First-principles data

Crystal, Symmetry, Method, Calculated density [g/cm³], Decomposition energy ΔEd (compound minus competing phases) [meV/atom], Crystal binding energy relative to isolated atoms [eV per atom], D(EF) [per eV per atom]
Ir5Ta3Sc2, Cmcm, r2SCAN, 16.07, 48, 7.55, 0.32
NiSi2Sb, P21/m, r2SCAN+rVV10, 5.58, 45, 4.56, 0.25